First-principles data

## La₂O₃ in non-crystalline form, reaction La-O + CH3OH → La-OCH3 + H-O of one molecule with one La-O bond, one 2.37 Å bond, chosen for its low-lying saddle point, between the attacked La (bonded to 5 O) and the leaving O (bonded to 4 La, at 103°, 112° and 139° to the bond)
r2SCAN on r2SCAN+rVV10 geometries results
remark: the same calculation in r2SCAN+rVV10 missed its lab check on reaction energies; a learned potential made the glass; other bonds change too; the search is unsure in glasses with a metal; the molecule falls apart with no barrier; the attacked bond doesn't fully break
energy of reaction from the separated gas molecule and glass, negative when energetically favored: -0.34 eV